Relaxed structures from a DFT study of P substituting for Ni at the coincidence interface of Si-terminated NiSi2(111) with Ta-terminated WC-type TaN(0001)

They can include metastable forms and reference structures, such as a clean host or a free molecule. Learned potentials proposed many of the starting structures, and made any amorphous part.

A periodic cell (N36Ni34PSi70Ta48), relaxed in r2SCAN with the first 45 atoms held:
189
Lattice="9.52 3.2978 0 -7.616 6.5957 0 0 0 26.9676" pbc="T T T"
Si 3.81 4.396 0.139
N -1.902 5.495 21.661
N 4.791 1.666 21.769
N 1.925 2.19 21.811
N -0.964 2.732 21.757
N 6.663 3.867 21.811
N 0.955 4.912 21.769
N -4.764 6.065 21.757
N -7.614 6.595 21.839
N 5.684 6.611 21.769
N 2.842 7.132 21.811
N 0.023 7.69 21.757
N 3.81 4.396 21.869
Ta -2.245 3.911 23.131
Ta -0.358 5.991 23.131
Ta -3.103 6.585 23.131
Ta 6.404 2.234 23.228
Ta 0.64 3.231 23.228
Ta 4.386 7.724 23.228
Ta -1.256 1.156 23.312
Ta -5.983 7.106 23.312
Ta 1.533 8.225 23.312
Ta 3.572 2.708 23.351
Ta 5.392 5.034 23.351
Ta 2.467 5.447 23.351
Si -1.953 3.098 25.421
Si 5.538 3.337 25.393
Si 2.029 3.43 25.393
Si 3.864 6.422 25.393
Si -7.614 6.595 25.382
Si -3.953 6.738 25.421
Si 0.2 6.65 25.421
Ni -1.902 5.495 25.767
Ni 0.037 2.178 26.053
Ni -5.744 5.476 26.053
Ni 0.002 8.833 26.053
Ni 3.757 2.24 26.371
Ni 5.704 5.428 26.371
Ni 1.97 5.52 26.371
Si -3.798 4.416 26.811
Si -0.019 4.393 26.811
Si -1.889 7.677 26.811
Si 1.878 1.098 26.934
Si 7.633 4.372 26.934
Si 1.92 7.719 26.934
Si -1.911 5.515 1.291
Si -0.012 2.213 1.432
Si -5.726 5.518 1.431
Si -0.003 8.812 1.432
Si 3.791 2.237 1.623
Si 1.912 5.511 1.622
Si 5.686 5.503 1.619
Ni -0.057 4.399 2.228
Ni -3.814 4.471 2.221
Ni -1.871 7.691 2.224
Ni 1.858 1.099 2.29
Ni 7.635 4.403 2.287
Ni 1.893 7.752 2.293
Ni 3.798 4.42 2.442
Si -1.943 3.325 3.029
Si -3.804 6.643 3.026
Si -0.003 6.6 3.036
Si -0.018 0.026 3.085
Si 1.863 3.315 3.053
Si 5.722 3.302 3.057
Si 3.806 6.649 3.055
Si 1.864 1.136 4.606
Si -0.057 4.423 4.574
Si 7.592 4.438 4.604
Si -3.832 4.486 4.565
Si -1.892 7.724 4.57
Si 1.875 7.749 4.613
Si 3.782 4.444 4.687
Ni -0.043 0.05 5.409
Ni -1.982 3.345 5.36
Ni 1.858 3.34 5.363
Ni 5.694 3.33 5.376
Ni -0.004 6.604 5.372
Ni -3.812 6.692 5.354
Ni 3.797 6.666 5.37
Si -0.054 2.274 6.11
Si -5.713 5.568 6.095
Si -0.043 8.813 6.135
Si 3.776 2.273 6.184
Si -1.938 5.549 6.158
Si 1.897 5.538 6.163
Si 5.667 5.532 6.18
Si -0.06 0.073 7.696
Si 5.652 3.345 7.72
Si -1.978 3.381 7.705
Si 1.866 3.386 7.696
Si -0.062 6.632 7.723
Si -3.82 6.685 7.703
Si 3.796 6.669 7.701
Ni -0.041 2.318 8.376
Ni -5.743 5.576 8.352
Ni -0.09 8.841 8.419
Ni 3.762 2.306 8.523
Ni 5.637 5.537 8.526
Ni -1.968 5.559 8.46
Ni 1.892 5.553 8.476
Si 1.853 1.149 9.129
Si 1.853 7.792 9.118
Si 7.613 4.469 9.156
Si -3.844 4.484 9.349
Si -0.088 4.53 9.359
Si 3.743 4.469 9.403
Si -1.976 7.699 9.401
Si 0.037 2.295 10.627
Si -5.645 5.524 10.689
Si -0.065 8.889 10.719
Si 5.708 5.489 10.844
Si 1.866 5.593 10.81
Si 3.775 2.313 10.886
Ni 1.896 7.873 11.343
Ni 1.823 1.141 11.361
Ni 7.71 4.449 11.401
Ni 0.083 4.494 11.684
Ni 3.711 4.498 11.818
Ni -1.977 7.889 11.769
Si 0.003 0.068 12.333
Si -4.126 6.678 12.319
Si 1.885 3.205 12.403
Si 5.82 3.506 12.401
Si 0.125 7.066 12.415
Si -1.815 5.593 12.457
Si 3.337 6.742 12.548
Si -1.21 2.925 12.606
P -3.785 3.315 12.809
Ta 1.632 0.594 14.428
Ta 1.638 8.179 14.425
Ta 3.537 2.76 14.544
Ta 8.239 4.359 14.488
Ta 0.598 3.291 14.606
Ta -2.27 3.886 14.648
Ta -5.051 4.442 14.608
Ta 5.362 4.908 14.587
Ta 2.527 5.402 14.598
Ta -0.266 5.984 14.64
Ta -3.116 6.635 14.607
Ta -1.246 8.745 14.557
N -7.602 6.588 15.924
N 4.778 1.66 16.044
N 1.923 2.198 15.993
N -0.971 2.719 16.036
N 6.664 3.821 16.006
N -4.753 6.071 16.021
N 2.874 7.116 16.004
N 0.043 7.674 16.007
N 3.799 4.37 16.057
N 0.972 4.924 16.08
N -1.889 5.492 16.081
N 5.7 6.585 16.062
Ta 8.256 4.378 17.437
Ta -6.027 7.142 17.428
Ta 1.603 8.24 17.428
Ta 3.496 2.738 17.47
Ta 0.638 3.278 17.47
Ta -2.22 3.833 17.482
Ta 5.398 4.93 17.477
Ta 2.55 5.486 17.482
Ta -0.301 6.039 17.476
Ta -3.168 6.597 17.466
Ta 4.442 7.693 17.47
Ta -1.252 8.787 17.456
N 4.769 1.656 18.904
N 1.913 2.185 18.907
N -0.946 2.725 18.902
N 6.672 3.844 18.909
N 3.814 4.388 18.929
N 0.969 4.931 18.913
N -1.899 5.493 18.891
N -4.768 6.049 18.895
N -7.609 6.589 18.893
N 5.703 6.583 18.909
N 2.854 7.14 18.91
N 0.02 7.699 18.895
Ta -2.225 3.834 20.32
Ta -0.301 6.041 20.32
Ta -3.174 6.604 20.317
Ta 1.587 0.549 20.361
Ta 6.36 2.206 20.35
Ta 3.5 2.75 20.384
Ta 0.644 3.279 20.354
Ta 8.253 4.388 20.364
Ta 5.391 4.944 20.386
Ta 2.545 5.485 20.387
Ta 4.431 7.694 20.352
Ta 1.596 8.243 20.361

A periodic cell (N36Ni34PSi70Ta48), relaxed in r2SCAN with the first 45 atoms held:
189
Lattice="9.52 3.2978 0 -7.616 6.5957 0 0 0 26.9676" pbc="T T T"
Si 3.81 4.396 0.139
N -1.902 5.495 21.661
N 4.791 1.666 21.769
N 1.925 2.19 21.811
N -0.964 2.732 21.757
N 6.663 3.867 21.811
N 0.955 4.912 21.769
N -4.764 6.065 21.757
N -7.614 6.595 21.839
N 5.684 6.611 21.769
N 2.842 7.132 21.811
N 0.023 7.69 21.757
N 3.81 4.396 21.869
Ta -2.245 3.911 23.131
Ta -0.358 5.991 23.131
Ta -3.103 6.585 23.131
Ta 6.404 2.234 23.228
Ta 0.64 3.231 23.228
Ta 4.386 7.724 23.228
Ta -1.256 1.156 23.312
Ta -5.983 7.106 23.312
Ta 1.533 8.225 23.312
Ta 3.572 2.708 23.351
Ta 5.392 5.034 23.351
Ta 2.467 5.447 23.351
Si -1.953 3.098 25.421
Si 5.538 3.337 25.393
Si 2.029 3.43 25.393
Si 3.864 6.422 25.393
Si -7.614 6.595 25.382
Si -3.953 6.738 25.421
Si 0.2 6.65 25.421
Ni -1.902 5.495 25.767
Ni 0.037 2.178 26.053
Ni -5.744 5.476 26.053
Ni 0.002 8.833 26.053
Ni 3.757 2.24 26.371
Ni 5.704 5.428 26.371
Ni 1.97 5.52 26.371
Si -3.798 4.416 26.811
Si -0.019 4.393 26.811
Si -1.889 7.677 26.811
Si 1.878 1.098 26.934
Si 7.633 4.372 26.934
Si 1.92 7.719 26.934
Si -1.903 5.495 1.279
Si 0 2.194 1.425
Si -5.713 5.498 1.425
Si 0.004 8.793 1.425
Si 3.798 2.215 1.618
Si 1.927 5.495 1.618
Si 5.702 5.476 1.618
Ni -3.797 4.443 2.203
Ni -0.043 4.381 2.206
Ni -1.866 7.663 2.206
Ni 1.867 1.073 2.286
Ni 7.658 4.376 2.285
Ni 1.902 7.738 2.286
Ni 3.809 4.395 2.439
Si -1.92 3.3 3.009
Si 1.871 3.287 3.033
Si 5.741 3.271 3.032
Si -3.795 6.609 3.009
Si 0.008 6.578 3.01
Si 3.82 6.631 3.032
Si -7.614 6.595 3.1
Si -3.802 4.428 4.543
Si -0.026 4.385 4.545
Si -1.877 7.677 4.544
Si 1.892 1.085 4.6
Si 7.638 4.392 4.6
Si 1.902 7.715 4.601
Si 3.81 4.397 4.679
Ni -1.933 3.299 5.325
Ni 1.875 3.289 5.334
Ni 5.737 3.276 5.333
Ni -3.789 6.622 5.325
Ni 0.017 6.569 5.327
Ni 3.818 6.627 5.332
Ni 0.002 0 5.44
Si -0.021 2.23 6.124
Si 3.809 2.214 6.117
Si -5.672 5.501 6.124
Si -1.902 5.496 6.132
Si 1.921 5.49 6.117
Si 5.701 5.488 6.117
Si -0.014 8.76 6.125
Si 0.003 0 7.727
Si -1.916 3.329 7.668
Si 1.893 3.314 7.669
Si 5.708 3.279 7.668
Si -3.77 6.595 7.668
Si -0.015 6.568 7.67
Si 3.833 6.601 7.667
Ni 3.815 2.225 8.4
Ni -0.011 2.252 8.408
Ni -5.656 5.484 8.409
Ni -1.9 5.497 8.433
Ni 1.929 5.482 8.401
Ni 5.692 5.489 8.401
Ni -0.036 8.757 8.411
Si 1.917 1.098 9.114
Si 7.616 4.409 9.116
Si 1.899 7.689 9.115
Si -3.716 4.395 9.383
Si -0.038 4.476 9.381
Si -1.949 7.62 9.382
Si 3.811 4.397 9.472
Si 0.031 2.244 10.692
Si 3.802 2.195 10.714
Si -5.685 5.447 10.694
Si 1.908 5.505 10.714
Si 5.722 5.493 10.714
Si -0.054 8.796 10.695
Ni 1.871 1.064 11.36
Ni 7.664 4.384 11.362
Ni 1.892 7.743 11.361
Ni -3.896 4.219 11.774
Ni 0.201 4.408 11.771
Ni -2.015 7.858 11.775
Si 0.001 0 12.3
Si -1.549 3.014 12.424
Si 1.923 3.035 12.438
Si 5.928 3.443 12.436
Si -4.223 6.436 12.419
Si 3.571 6.714 12.44
Si 0.071 7.041 12.423
Si -1.901 5.494 12.452
P 3.807 4.399 12.736
Ta 1.606 0.599 14.438
Ta 8.201 4.385 14.439
Ta 1.624 8.204 14.438
Ta 3.501 2.743 14.647
Ta 0.577 3.332 14.588
Ta -2.289 3.863 14.63
Ta -5.015 4.431 14.588
Ta 5.397 4.955 14.647
Ta 2.531 5.492 14.648
Ta -0.296 5.978 14.63
Ta -3.122 6.646 14.629
Ta -1.268 8.726 14.587
N -7.614 6.595 15.92
N 1.891 2.216 16.014
N -0.98 2.723 16.021
N 6.659 3.825 16.014
N -4.764 6.083 16.021
N 2.881 7.149 16.014
N 0.038 7.68 16.02
N 4.767 1.664 16.083
N 3.81 4.396 16.071
N 0.965 4.934 16.084
N -1.902 5.496 16.083
N 5.698 6.591 16.083
Ta 1.58 0.554 17.432
Ta 8.252 4.386 17.432
Ta 1.598 8.249 17.432
Ta 3.488 2.75 17.496
Ta 0.63 3.288 17.47
Ta -2.224 3.841 17.479
Ta -5.08 4.407 17.47
Ta 5.397 4.941 17.496
Ta 2.545 5.499 17.496
Ta -0.308 6.045 17.479
Ta -3.174 6.602 17.479
Ta -1.256 8.792 17.47
N 4.766 1.66 18.916
N 1.904 2.191 18.914
N -0.95 2.73 18.9
N 6.673 3.849 18.914
N 3.81 4.396 18.941
N 0.963 4.936 18.916
N -1.902 5.496 18.895
N -4.773 6.054 18.9
N -7.614 6.595 18.894
N 5.701 6.592 18.916
N 2.853 7.15 18.914
N 0.017 7.703 18.899
Ta -2.227 3.837 20.322
Ta -0.303 6.044 20.322
Ta -3.176 6.606 20.322
Ta 1.584 0.552 20.364
Ta 6.359 2.209 20.356
Ta 3.497 2.752 20.392
Ta 0.641 3.282 20.356
Ta 8.252 4.391 20.364
Ta 5.39 4.947 20.392
Ta 2.543 5.489 20.392
Ta 4.43 7.698 20.356
Ta 1.594 8.246 20.364

A periodic cell (N36Ni34PSi70Ta48), relaxed in r2SCAN with the first 45 atoms held:
189
Lattice="9.52 3.2978 0 -7.616 6.5957 0 0 0 26.9676" pbc="T T T"
Si 3.81 4.396 0.139
N -1.902 5.495 21.661
N 4.791 1.666 21.769
N 1.925 2.19 21.811
N -0.964 2.732 21.757
N 6.663 3.867 21.811
N 0.955 4.912 21.769
N -4.764 6.065 21.757
N -7.614 6.595 21.839
N 5.684 6.611 21.769
N 2.842 7.132 21.811
N 0.023 7.69 21.757
N 3.81 4.396 21.869
Ta -2.245 3.911 23.131
Ta -0.358 5.991 23.131
Ta -3.103 6.585 23.131
Ta 6.404 2.234 23.228
Ta 0.64 3.231 23.228
Ta 4.386 7.724 23.228
Ta -1.256 1.156 23.312
Ta -5.983 7.106 23.312
Ta 1.533 8.225 23.312
Ta 3.572 2.708 23.351
Ta 5.392 5.034 23.351
Ta 2.467 5.447 23.351
Si -1.953 3.098 25.421
Si 5.538 3.337 25.393
Si 2.029 3.43 25.393
Si 3.864 6.422 25.393
Si -7.614 6.595 25.382
Si -3.953 6.738 25.421
Si 0.2 6.65 25.421
Ni -1.902 5.495 25.767
Ni 0.037 2.178 26.053
Ni -5.744 5.476 26.053
Ni 0.002 8.833 26.053
Ni 3.757 2.24 26.371
Ni 5.704 5.428 26.371
Ni 1.97 5.52 26.371
Si -3.798 4.416 26.811
Si -0.019 4.393 26.811
Si -1.889 7.677 26.811
Si 1.878 1.098 26.934
Si 7.633 4.372 26.934
Si 1.92 7.719 26.934
Si -1.906 5.5 1.295
Si -0.005 2.199 1.437
Si -5.717 5.506 1.435
Si 0.004 8.798 1.436
Si 3.797 2.223 1.628
Si 1.919 5.5 1.628
Si 5.693 5.486 1.627
Ni -0.049 4.383 2.238
Ni -3.807 4.453 2.229
Ni -1.865 7.672 2.228
Ni 1.865 1.085 2.302
Ni 7.647 4.381 2.296
Ni 1.904 7.744 2.306
Ni 3.799 4.402 2.452
Si -1.934 3.303 3.046
Si -3.798 6.623 3.041
Si 0.009 6.583 3.047
Si -0.006 0.011 3.123
Si 1.868 3.295 3.078
Si 5.729 3.283 3.065
Si 3.815 6.631 3.073
Si 1.882 1.107 4.629
Si -3.816 4.449 4.579
Si -0.041 4.394 4.59
Si 7.619 4.405 4.622
Si -1.876 7.694 4.578
Si 1.901 7.728 4.635
Si 3.792 4.411 4.702
Ni -1.962 3.305 5.377
Ni 1.867 3.305 5.403
Ni 5.711 3.299 5.378
Ni 0.022 6.582 5.382
Ni 3.817 6.626 5.396
Ni -3.792 6.656 5.374
Ni -0.011 0.026 5.473
Si -5.684 5.522 6.147
Si -0.044 2.25 6.189
Si 3.795 2.236 6.197
Si -1.911 5.51 6.167
Si 1.916 5.506 6.197
Si 5.691 5.493 6.215
Si -0.028 8.785 6.164
Si -1.956 3.347 7.73
Si 1.868 3.345 7.742
Si 5.667 3.297 7.719
Si -3.794 6.629 7.719
Si -0.016 6.595 7.727
Si 3.828 6.612 7.739
Si -0.008 0.029 7.767
Ni -5.665 5.5 8.428
Ni -0.038 2.301 8.501
Ni 3.786 2.253 8.535
Ni -1.918 5.515 8.46
Ni 1.921 5.514 8.532
Ni -0.075 8.801 8.456
Ni 5.672 5.486 8.572
Si 1.876 1.104 9.16
Si 7.629 4.427 9.162
Si 1.892 7.75 9.15
Si -3.731 4.43 9.42
Si 3.768 4.41 9.412
Si -0.052 4.563 9.45
Si -2.018 7.601 9.405
Si -5.678 5.459 10.719
Si -0.186 8.588 10.721
Si 0.098 2.46 10.787
Si 3.752 2.222 10.891
Si 5.608 5.482 10.902
Si 1.922 5.566 10.892
Ni 1.793 1.091 11.391
Ni 1.877 7.835 11.38
P 7.645 4.155 11.491
Ni -3.821 4.248 11.825
Ni -2.066 7.704 11.821
Ni 3.761 4.448 11.866
Ni 0.159 4.544 11.922
Si -1.691 3.05 12.299
Si -4.219 6.535 12.399
Si -7.503 6.563 12.41
Si 0.155 6.925 12.419
Si 1.954 3.136 12.463
Si 5.584 3.289 12.493
Si -1.916 5.512 12.489
Si 3.569 6.716 12.464
Ta 1.629 8.191 14.422
Ta 1.622 0.601 14.453
Ta 8.203 4.391 14.451
Ta 3.531 2.784 14.573
Ta 0.58 3.298 14.584
Ta -2.28 3.845 14.604
Ta -5.022 4.44 14.58
Ta 5.353 4.968 14.563
Ta 2.546 5.428 14.554
Ta -0.298 5.96 14.633
Ta -3.117 6.65 14.623
Ta -1.242 8.743 14.574
N -7.613 6.592 15.923
N 1.912 2.22 15.997
N -0.981 2.72 16.018
N 6.652 3.84 15.985
N 3.815 4.399 16.036
N -4.753 6.085 16.017
N 2.878 7.127 15.974
N 0.04 7.668 16.013
N 4.777 1.67 16.055
N 0.969 4.92 16.06
N -1.907 5.488 16.071
N 5.697 6.589 16.055
Ta 1.585 0.554 17.427
Ta 8.254 4.382 17.426
Ta 1.601 8.242 17.419
Ta 3.494 2.75 17.469
Ta 0.636 3.284 17.461
Ta -2.224 3.838 17.465
Ta -5.08 4.403 17.454
Ta 5.398 4.942 17.466
Ta 2.547 5.495 17.465
Ta -0.304 6.04 17.469
Ta -3.171 6.601 17.469
Ta -1.252 8.792 17.455
N 4.767 1.662 18.903
N 1.91 2.191 18.904
N -0.949 2.729 18.893
N 6.671 3.849 18.902
N 3.812 4.396 18.922
N 0.968 4.935 18.904
N -1.901 5.493 18.887
N -4.77 6.051 18.892
N -7.612 6.592 18.888
N 5.702 6.588 18.902
N 2.854 7.144 18.901
N 0.018 7.701 18.891
Ta 6.36 2.208 20.349
Ta -2.227 3.836 20.316
Ta -0.302 6.043 20.316
Ta -3.175 6.606 20.316
Ta 4.431 7.696 20.348
Ta 1.586 0.551 20.36
Ta 3.499 2.753 20.383
Ta 0.643 3.282 20.35
Ta 8.252 4.39 20.359
Ta 5.39 4.946 20.382
Ta 2.545 5.488 20.382
Ta 1.595 8.244 20.358
